Calculated properties

1. wurtzite GaN, +1.2% strain applied along the [1-100] axis: optB88-vdW strain energy per atom 1.320 meV per atom, tension-positive uniaxial stress 2.955 GPa
2. ordered Cd<sub>0.8</sub>Zn<sub>0.2</sub>Te (Imm2, #44), biaxial ε<sub>∥</sub> = -2%, (001) plane: PBE strain energy per atom 3.978 meV per atom, average in-plane stress (tensile positive) -0.896 GPa
3. cubic Ag2O (Pn-3m), +1.5% uniaxial strain along [110]: PET-MAD-S 1.6 (machine-learned potential) strain energy per atom -0.162 meV per atom, tension-positive uniaxial stress -0.112 GPa
4. PtS (P42/mmc), +1.5% biaxial strain in the (100) plane, other dimensions held: PET-OMAD-S (machine-learned potential) strain energy per atom 8.527 meV per atom, average in-plane stress (tensile positive) 4.669 GPa
5. ordered Mg<sub>0.375</sub>Cd<sub>0.125</sub>Zn<sub>0.5</sub>O (Pm, #6), biaxial ε<sub>∥</sub> = +1.5%, (001) plane: PBE strain energy per atom 3.066 meV per atom, average in-plane stress (tensile positive) 2.568 GPa
6. BN (P-6m2, #187), biaxial ε<sub>∥</sub> = +1.5%, (0001) plane: r2SCAN+rVV10 strain energy per atom 13.15 meV per atom, average in-plane stress (tensile positive) 15.93 GPa
7. TlCl (Fm-3m), +2.25% shear strain between [110] and [001]: revPBE strain energy per atom 0.283 meV per atom, shearing stress (τ) 0.107 GPa
8. Ta<sub>3</sub>WMo<sub>3</sub> (R3m, #160), -2.25% (0001) biaxial strain, out-of-plane dimension fixed: PBEsol strain energy per atom 32.22 meV per atom, average in-plane stress (tensile positive) -14.46 GPa
9. ordered Ga<sub>0.75</sub>Al<sub>0.25</sub>As (Pmm2, #25), biaxial ε<sub>∥</sub> = +2%, (100) plane: PET-OMAD-S (machine-learned potential) strain energy per atom 7.593 meV per atom, average in-plane stress (tensile positive) 2.599 GPa
10. fergusonite YNbO4 (C2/c), -2.4% uniaxial strain along [100]: MACE-MPA-0+D3(BJ) (machine-learned potential) strain energy per atom 3.841 meV per atom, tension-positive uniaxial stress -4.228 GPa
11. FePtNi<sub>6</sub> (Pmm2, #25), biaxial ε<sub>∥</sub> = -1%, (001) plane: EAM (force field) strain energy per atom 1.913 meV per atom, average in-plane stress (tensile positive) -2.800 GPa
12. ordered In<sub>0.75</sub>Ga<sub>0.25</sub>Se<sub>0.75</sub>S<sub>0.25</sub> (P3m1, #156), biaxial ε<sub>∥</sub> = -2.4%, (0001) plane: PET-OMAD-S+D3(BJ) (machine-learned potential) strain energy per atom 9.034 meV per atom, average in-plane stress (tensile positive) -2.450 GPa
13. PdNiSi<sub>2</sub> (Pmc2<sub>1</sub>, #26), -2.4% strain applied along the [100] axis: r2SCAN (remark: doubtful) strain energy per atom 2.568 meV per atom
14. YGaAl<sub>4</sub>N<sub>6</sub> (Cm, #8), +1% (001) biaxial strain, out-of-plane dimension fixed: PET-OMat-S (machine-learned potential) strain energy per atom 2.823 meV per atom, average in-plane stress (tensile positive) 3.767 GPa
15. SrTiO<sub>3</sub> (P6<sub>3</sub>/mmc, #194), biaxial ε<sub>∥</sub> = +1.2%, (0001) plane: rigid-ion Morse (force field) strain energy per atom 3.472 meV per atom, average in-plane stress (tensile positive) 3.612 GPa
16. PdNiSi (P-62m, #189), +3% strain applied along the [0001] axis: PET-OMat-S (machine-learned potential) strain energy per atom 3.461 meV per atom, tension-positive uniaxial stress 3.229 GPa
17. Fe<sub>2</sub>CoPdNi<sub>4</sub> (C2/m, #12), +1.5% [010] uniaxial strain, lateral dimensions fixed: EAM (force field) strain energy per atom 1.489 meV per atom, tension-positive uniaxial stress 2.692 GPa
18. YSc<sub>2</sub>In<sub>2</sub>N<sub>5</sub> (Imm2, #44), biaxial ε<sub>∥</sub> = -0.8%, (001) plane: PBE strain energy per atom 1.866 meV per atom, average in-plane stress (tensile positive) -2.948 GPa
19. LaPtInSi<sub>2</sub> (Pmm2, #25), +2% strain applied along the [100] axis: PET-OMat-S (machine-learned potential) strain energy per atom 2.336 meV per atom, tension-positive uniaxial stress 1.781 GPa
20. In2GaP3 (Imm2), +4.5% shear strain between [010] and [001]: MACE-MPA-0 (machine-learned potential) strain energy per atom 6.862 meV per atom, shearing stress (τ) 1.976 GPa
21. LaYSc2O6 (P-3m1), -0.5% biaxial strain in the (0001) plane: MACE-MPA-0 (machine-learned potential) strain energy per atom 0.501 meV per atom, average in-plane stress (tensile positive) -1.105 GPa
22. Fe3Co3Mg2C2 (P4mm), +0.5% uniaxial strain along [110]: SevenNet-0 (machine-learned potential) strain energy per atom 0.126 meV per atom, tension-positive uniaxial stress 0.729 GPa
23. rock-salt NaI, biaxial ε<sub>∥</sub> = +2.4%, (110) plane: PET-OMat-S (machine-learned potential) strain energy per atom 3.568 meV per atom, average in-plane stress (tensile positive) 0.647 GPa
24. Ta<sub>2</sub>Si<sub>3</sub>C<sub>5</sub> (P3m1, #156), +1.5% strain applied along the [0001] axis: MACE-MPA-0 (machine-learned potential) strain energy per atom 2.428 meV per atom, tension-positive uniaxial stress 4.394 GPa